SevenNet-l3i5 (machine-learned potential) gives K₂OsI₅Br (space group No. 107) a lowest optical phonon at the zone centre (negative if imaginary) of -27.27 cm⁻¹.

GGA-PBEsol gives HfO₂ (space group No. 137) (-2% biaxial strain in the (110) plane) a lowest optical phonon at the zone centre (negative if imaginary) of 106.0 cm⁻¹.

GGA-PBEsol predicts that Sn₃SeTe₂ (space group No. 164) has a lowest optical phonon at the zone centre (negative if imaginary) of 30.38 cm⁻¹.

GGA-PBEsol predicts that MgSnCSe (space group No. 160) (-2.4% uniaxial strain along [11-20], other dimensions held) has a lowest optical phonon at the zone centre (negative if imaginary) of 88.25 cm⁻¹.

GGA-PBEsol predicts that RuAl (space group No. 187) has a lowest optical phonon at the zone centre (negative if imaginary) of 231.8 cm⁻¹.

PET-OMAD-S+D3(BJ) (machine-learned potential) gives 2H-GaSb (-0.5% biaxial strain in the (0001) plane) a lowest optical phonon at the zone centre (negative if imaginary) of 36.17 cm⁻¹.

CHGNet 0.3.0 (machine-learned potential) predicts that B1 NdS (-2.4% uniaxial strain along [001]) has a lowest optical phonon at the zone centre (negative if imaginary) of 186.9 cm⁻¹.

PET-MAD-S 1.6 (machine-learned potential) predicts that ordered AlP₀.₅As₀.₅ (space group No. 115) has a lowest optical phonon at the zone centre (negative if imaginary) of 127.6 cm⁻¹.

GGA-PBE gives In₃Sn (space group No. 65) a lowest optical phonon at the zone centre (negative if imaginary) of 13.05 cm⁻¹.

GGA-PBE gives Ge (space group I4/mmm) a lowest optical phonon at the zone centre (negative if imaginary) of 70.82 cm⁻¹.

DFT-LDA predicts that Al₂NP (space group No. 156) (+0.5% biaxial strain in the (0001) plane) has a lowest optical phonon at the zone centre (negative if imaginary) of 148.6 cm⁻¹.

rev-vdW-DF2 predicts that ordered W₀.₅Mo₀.₅S₀.₅Te₁.₅ (space group No. 156) (+2% biaxial strain in the (0001) plane) has a lowest optical phonon at the zone centre (negative if imaginary) of 24.89 cm⁻¹.

GGA-PBE predicts that hcp Zn (space group P63/mmc) (+1% uniaxial strain along [0001]) has a lowest optical phonon at the zone centre (negative if imaginary) of 65.48 cm⁻¹.

GGA-PBE predicts that Na4RuPtSb4 (space group C2/m) has a lowest optical phonon at the zone centre (negative if imaginary) of 38.14 cm⁻¹.

r²SCAN predicts that RbLaS₂ (space group No. 166) (-2.4% biaxial strain in the (10-10) plane) has a lowest optical phonon at the zone centre (negative if imaginary) of 75.70 cm⁻¹, a mean electronic relative permittivity of 4.386 and a long-wavelength refractive index (mean over directions) of 2.094.

rVV10 predicts that MoAsBr (space group P-6m2) has a lowest optical phonon at the zone centre (negative if imaginary) of 22.37 cm⁻¹.